Calculated properties

With PBEsol, we obtain for hexagonal CdS (cadmium monosulfide) (P63mc, No. 186) (+0.75% [0001] uniaxial strain) a computed electronic band gap of 1.00 eV. As measured, unstrained CdS (wurtzite, zincblende) has a band gap of 2.42 eV (300 K, direct).